Calculated properties

CsTlCu2I4 in I222 was studied in r2SCAN+rVV10, where its Cs 5p orbital occupancy per atom equals 6.0, its mean energy of the filled cesium 5p states measured from the valence band edge equals -7.83 eV, its Tl 6s orbital occupancy per atom equals 2.0, its mean energy of the filled thallium 6s states measured from the valence band edge equals -4.65 eV, its Tl 6p orbital occupancy per atom equals 0.9 and its Cu 3d orbital occupancy per atom equals 9.8. Within r2SCAN+rVV10, C7H5KO5S in P-1 is found to have a K 3p orbital occupancy per atom of 6.0, a mean energy of the filled potassium 3p states measured from the valence band edge of -10.78 eV, a H 1s orbital occupancy per atom of 0.6, a mean energy of the filled hydrogen 1s states measured from the valence band edge of -5.41 eV, a C 2p orbital occupancy per atom of 2.7 and a mean energy of the filled carbon 2p states measured from the valence band edge of -4.19 eV. Ba2ZnIn2 in C2/m was studied in r²SCAN, where its Ba 5p orbital occupancy per atom equals 6.0, its EF-referenced center of mass of the occupied Ba 5p partial DOS equals -14.00 eV, its Zn 3d orbital occupancy per atom equals 10, its EF-referenced center of mass of the occupied Zn 3d partial DOS equals -7.14 eV, its In 5s orbital occupancy per atom equals 1.5 and its EF-referenced center of mass of the occupied In 5s partial DOS equals -5.14 eV. Within r2SCAN+rVV10, Hg3(SeO4)(TeO3)2 in P2_1 is found to have a Se 4p orbital occupancy per atom of 1.4, a mean energy of the filled selenium 4p states measured from the valence band edge of -5.78 eV, an O 2p orbital occupancy per atom of 5.0 and a mean energy of the filled oxygen 2p states measured from the valence band edge of -2.73 eV.